| formula | case | method | remark | result |
|---|---|---|---|---|
| clean TiN(100) slab | Si atom (bonded to H and 3 N, and to N of the surface) of intact adsorbed SiH(NMe2)3, adsorbed at a surface density of 0.86 × 10¹⁴ per cm² | r2SCAN ΔSCF on r2SCAN+rVV10 geometries | not checked against measurements | initial-state part of the Si 2p3/2 shift (relative to Si bonded to H and 3 N in gaseous SiH(NMe2)3, after adding the adsorbate-free surface's work function) 1.22 eV |
| bare, unpassivated (001) surface of the C54 polymorph of TiSi2 | Si atom (bonded to N and 3 C) of intact adsorbed SiMe3(NMe2), adsorbed at a surface density of 0.64 × 10¹⁴ per cm² | r2SCAN ΔSCF on r2SCAN+rVV10 geometries | its lab check passed, but had no case like this; the thin slab distorts; the surface is metastable, as it has a lower form; a bond of the surface opens | initial-state part of the Si 2p3/2 shift (relative to the substrate's own line) 0.88 eV |
| clean NiAl(110) slab | Si atom (bonded to H and 3 N) of intact adsorbed SiH(NMe2)3, adsorbed at a surface density of 1.08 × 10¹⁴ per cm² | r2SCAN ΔSCF on r2SCAN+rVV10 geometries | not checked against measurements; at best metastable, as a reacted form is lower | initial-state part of the Si 2p3/2 shift (relative to Si bonded to H and 3 N in gaseous SiH(NMe2)3, after adding the adsorbate-free surface's work function) 2.76 eV |
| bare Si(100), with buckled dimers (p(2×2)) | Si atom (bonded to 3 Cl and Si) of intact adsorbed Si2Cl6, coverage 0.85 per nm² | r2SCAN ΔSCF on r2SCAN+rVV10 geometries | its lab check passed, but had no case like this; at best metastable, as a reacted form is lower | initial-state part of the Si 2p3/2 shift (relative to the substrate's own line) 1.88 eV |
| pristine Mo(110) | Si atom (bonded to N and 3 C) of intact adsorbed SiMe3(NMe2), adsorbed at a surface density of 0.89 × 10¹⁴ per cm² | r2SCAN ΔSCF on r2SCAN+rVV10 geometries | not checked against measurements; at best metastable, as a reacted form is lower | initial-state part of the Si 2p3/2 shift (relative to Si bonded to N and 3 C in gaseous SiMe3(NMe2), after adding the adsorbate-free surface's work function) 2.10 eV |
| buckled-dimer Si0.5Ge0.5(100)p(2×2) surface without adsorbates | Si atom (in H2ISi; bonded to 2 H and I, and to Ge of the surface) of reacted SiH2I2 (split into H2ISi (on Ge and Si) and I (on Si)), adsorbed at a surface density of 0.82 × 10¹⁴ per cm² | r2SCAN ΔSCF on r2SCAN+rVV10 geometries | not checked against measurements; one random arrangement of the alloy; other products may be lower | initial-state part of the Si 2p3/2 shift (relative to Si bonded to 2 H and 2 I in gaseous SiH2I2) 0.02 eV |
| β-Si3N4 (0001) facet functionalized with NH2 at 6.0/nm² and NH at 6.0/nm² | Si atom (in Cl2Si; bonded to 2 Cl, and to N of the surface) of the adsorbed product of the step N-SiCl3* + H → N-SiCl2* + HCl (earlier: SiCl4 binds at N-H and loses Cl as HCl), adsorbed at a surface density of 0.67 × 10¹⁴ per cm² | r2SCAN ΔSCF on r2SCAN+rVV10 geometries | not checked against measurements; the product may have lower forms | initial-state part of the Si 2p3/2 shift (relative to Si bonded to 4 Cl in gaseous SiCl4) -2.61 eV |
| clean RuAl(110) slab | Si atom (bonded to N and 3 C) of intact adsorbed SiMe3(NMe2), adsorbed at a surface density of 1.00 × 10¹⁴ per cm² | r2SCAN ΔSCF on r2SCAN+rVV10 geometries | not checked against measurements | initial-state part of the Si 2p3/2 shift (relative to Si bonded to N and 3 C in gaseous SiMe3(NMe2), after adding the adsorbate-free surface's work function) 1.76 eV |
| bare Ir(111) | Si atom (bonded to 2 N and 2 C) of intact adsorbed SiMe2(NMe2)2, coverage 0.98 per nm² | r2SCAN ΔSCF on r2SCAN+rVV10 geometries | not checked against measurements | initial-state part of the Si 2p3/2 shift (relative to Si bonded to 2 N and 2 C in gaseous SiMe2(NMe2)2, after adding the adsorbate-free surface's work function) 3.30 eV |
| pristine Co(0001) | Si atom (bonded to 2 N and 2 C) of intact adsorbed SiMe2(NMe2)2, adsorbed at a surface density of 1.19 × 10¹⁴ per cm² | r2SCAN ΔSCF on r2SCAN+rVV10 geometries | not checked against measurements | initial-state part of the Si 2p3/2 shift (relative to Si bonded to 2 N and 2 C in gaseous SiMe2(NMe2)2, after adding the adsorbate-free surface's work function) 2.69 eV |
| clean Si-Co-Si trilayer-terminated CoSi2(111) | Si atom (bonded to H and 3 N) of intact adsorbed SiH(NMe2)3, adsorbed at a surface density of 0.91 × 10¹⁴ per cm² | r2SCAN ΔSCF on r2SCAN+rVV10 geometries | its lab check passed, but had no case like this; at best metastable, as a reacted form is lower | initial-state part of the Si 2p3/2 shift (relative to the substrate's own line) 1.73 eV |